According to r²SCAN, MgCdZn4O6 in P3m1 has a lattice constant a of 3.289 Å and a lattice constant c of 16.09 Å.